TASK on r2SCAN geometries predicts that the R3m phase of InGaZnO$_4$ with tantalum impurities occupying 6.25% of the gallium lattice sites (7.7×10²⁰ per cm³) (crystal with separate Ga and Zn layers, neutral dopants in a periodic supercell, undoped r2SCAN lattice parameters, without SOC) (remark: not checked against measurements) has a mean energy of the second-lowest Ta d level in the conduction band (above the valence band edge) of 4.30 eV, a bottom of the second-lowest Ta d level in the conduction band (above the valence band edge) of 4.27 eV, a top of the second-lowest Ta d level in the conduction band (above the valence band edge) of 4.35 eV, a filling of the second-lowest Ta d level in the conduction band of 0.0 % and a share on Ta of the second-lowest Ta d level in the conduction band of 68 %.

r2SCAN meta-GGA predicts that SnO$_2$:Ta (P42/mnm, 6.25% of the Sn sublattice, [Ta] = 1.7×10²¹ cm⁻³) (without spin-orbit coupling, periodic arrangement of neutral dopant atoms, undoped bulk r2SCAN cell dimensions) (remark: not checked against measurements) has a mean energy of the second-lowest Ta d level in the conduction band (above the valence band edge) of 3.47 eV, a bottom of the second-lowest Ta d level in the conduction band (above the valence band edge) of 3.37 eV, a top of the second-lowest Ta d level in the conduction band (above the valence band edge) of 3.52 eV, a filling of the second-lowest Ta d level in the conduction band of 1 % and a share on Ta of the second-lowest Ta d level in the conduction band of 63 %.

HSE06 on r2SCAN geometries predicts that tantalum-doped SnO$_2$ (P42/mnm) with [Ta_Sn] = 8.6×10²⁰ cm⁻³ (3.12% of that sublattice) (without spin-orbit coupling, periodic arrangement of neutral dopant atoms, undoped bulk r2SCAN cell dimensions) (remark: not checked against measurements) has a mean energy of the second-lowest Ta d level in the conduction band (above the valence band edge) of 5.59 eV, a bottom of the second-lowest Ta d level in the conduction band (above the valence band edge) of 5.20 eV, a top of the second-lowest Ta d level in the conduction band (above the valence band edge) of 5.75 eV, a filling of the second-lowest Ta d level in the conduction band of 0.0 % and a share on Ta of the second-lowest Ta d level in the conduction band of 65 %.

TASK on r2SCAN geometries predicts that R3m-phase InGaZnO$_4$ doped on the Ga site at Ta/(Ta + Ga) = 11.1 at.% (1.4×10²¹ Ta atoms/cm³) (crystal with separate Ga and Zn layers, neutral dopants in a periodic supercell, undoped r2SCAN lattice parameters, without SOC) (remark: not checked against measurements) has a mean energy of the second-lowest Ta d level in the conduction band (above the valence band edge) of 4.56 eV, a bottom of the second-lowest Ta d level in the conduction band (above the valence band edge) of 4.51 eV, a top of the second-lowest Ta d level in the conduction band (above the valence band edge) of 4.74 eV, a filling of the second-lowest Ta d level in the conduction band of 0.0 % and a share on Ta of the second-lowest Ta d level in the conduction band of 70 %.